Computed values

r²SCAN predicts that Sc12AgAl3 (P4/mmm, no. 123) (remark: metallic, and in good metals electrons carry most of the heat) has a Pugh's ratio B/G of 1.77, a compressional wave velocity of 5.74 km/s, a transverse speed of sound of 3.26 km/s, an average elastic wave velocity vm of 3.62 km/s, a θD of 386 K and a κ_min of 0.87 W/m·K.